Simulation summary

Compound & Symmetry & Case & Theory & Bader charge on Ta for defect charge state q = +4 [e] & Bader charge on Ta for defect charge state q = +3 [e] & Bader charge on Ta for defect charge state q = +2 [e] & Bader charge on Ta for defect charge state q = +1 [e] & Bader charge on Ta for defect charge state q = -1 [e] & Bader charge on Ta for defect charge state q = -3 [e] \\
\hline
Si2CN4 & Aea2 & interstitial Ta & r2SCAN & 2.33 & 2.43 & 2.09 & 2.19 & 2.11 & 2.13 \\